Simulation summary

## LiNa<sub>2</sub>Cs<sub>2</sub>Br<sub>5</sub> (No. 12)
WC results
remark: doubtful: it includes the strain energy of another functional's geometry
energy relative to the composition-weighted average of Cs<sub>2</sub>Li<sub>3</sub>Br<sub>5</sub> and Cs<sub>2</sub>Na<sub>3</sub>Br<sub>5</sub> in their C2/m forms: 25.75 meV per atom

## Li<sub>2</sub>NaCs<sub>2</sub>Br<sub>5</sub> (No. 12)
WC results
remark: doubtful: it includes the strain energy of another functional's geometry
energy relative to the composition-weighted average of Cs<sub>2</sub>Li<sub>3</sub>Br<sub>5</sub> and Cs<sub>2</sub>Na<sub>3</sub>Br<sub>5</sub> in their C2/m forms: -8.659 meV per atom